DFT results

Compound; System; Method; Remark; l = 0 component of the spin population in the atom's PAW augmentation sphere [electrons]; p spin population ρp inside the atom's PAW sphere [electrons]; d spin density integrated over the atom's PAW sphere [electrons]
InGaZnO4 (amorphous, quench rate = 3 K/ps); "In atom (neighbours O at 2.15, 2.20, 2.27, 2.28, 2.32 and 2.42 Å; nearest metal Zn at 3.16 Å; 2.58 Å from the defect) at an O vacancy (charge +1; the missing O was bonded to 3 In and 1 Zn; nearest metals In at 2.1 Å, Zn at 2.2 Å, In at 2.6 Å, In at 3.1 Å and In at 3.3 Å)"; r2SCAN; "a learned potential made the glass; it may ionize in a larger cell; this form is never the stable one in HSE06"; 0.017; 0.004; 0.001